First-principles data

Q: What does DFT-HSE06 give for the Irᵢ defect in beta-silicon nitride (charge +1, spin 1, about S6 symmetry)?
A: The total spin population on the Ir atoms is 1.57 electrons, the total spin population on the N atoms is 0.43 electrons and the total spin population on the Si atoms is 0.00 electrons.